First-principles data

Q: What does LDA on r2SCAN+rVV10 geometries give for an unsupported 6-cation-layer (111) slab cleaved from ferroelectric o-Hf$_{0.5}$Zr$_{0.5}$O$_{2}$ (Pca21) (polar axis c, Hf and Zr in alternate planes, with 1 × (OH⁻ added on the positive face and H⁺ added on the negative face), doped with 1 Ge for Hf per 45 Å² cell, dopants in the outermost cation layer at the polarization's positive face) (remark: the same calculation in r2SCAN+rVV10 missed its lab check)?
A: The E$_{seg}$ of Ge from mid-film, negative = favorable is -0.750 eV per Ge.